DFT results

When NbCrP in Pnma, #62 is calculated with DFT (PBEsol), the ΔHf is -0.8 eV atom⁻¹.
We ran DFT (r2SCAN) on BaSrZr2O6 in Pmc21 and found that its ΔHf is -3.6 eV atom⁻¹.
We ran DFT (PBE) on Na2PtAsP in Cmcm, #63 and found that its ΔHf is -0.4 eV atom⁻¹.
We ran DFT (r2SCAN) on Ca3Ga2N4 in Pnnm, #58 and found that its ΔHf is -0.9 eV atom⁻¹.
When Mn2AlH in I-4m2 is calculated with DFT (r2SCAN), the ΔHf is -0.2 eV atom⁻¹.
When RhIn2 in Fm-3m, #225 is calculated with DFT (PBE), the ΔHf is -0.3 eV atom⁻¹.
We ran r2SCAN+rVV10 on CaCuIn2 in I4/mcm and found that its ΔHf is -0.2 eV atom⁻¹.
When InGa2Se3 in Cm is calculated with r2SCAN+rVV10, the ΔHf is -0.7 eV atom⁻¹.
When SbF3 in R3m, #160 is calculated with r2SCAN+rVV10, the ΔHf is -2.5 eV atom⁻¹. In experiments on SbF3 (orthorhombic, Ama2), the formation enthalpy is -915.5 kJ/mol, or -2.372 eV/atom (298 K).
We ran DFT (r2SCAN) on Ti6C2O in P-31m, #162 and found that its ΔHf is -1.1 eV atom⁻¹.
We ran DFT (r2SCAN) on CsYS2 in R-3m and found that its ΔHf is -2.1 eV atom⁻¹.
We ran r2SCAN+rVV10 on Cs3BP2 in C2/c, #15 and found that its ΔHf is -0.6 eV atom⁻¹.
When PbCdP2Se6 in P-1, #2 is calculated with DFT (r2SCAN), the ΔHf is -0.4 eV atom⁻¹.
When BiGaTeO6 in P-31c, #163 is calculated with hybrid DFT (HSE06), the ΔHf is -1.3 eV atom⁻¹.
We ran r2SCAN+rVV10 on SbNS2Cl6 in Immm, #71 and found that its ΔHf is -0.5 eV atom⁻¹.
When Rb3AgO2 in Ibam, #72 is calculated with DFT (r2SCAN), the ΔHf is -1.0 eV atom⁻¹.